DFT results

Calculations on the complex formed by a tin substitutional and a boron substitutional in diamond-cubic germanium (space group Fd-3m) (at the experimental lattice parameters, charge state -1, C_3v symmetry) with HSE06 hybrid DFT yield an average B–Ge bond length (3 bonds of the defect B, 64-site supercell, single k-point) of 2.123 Å.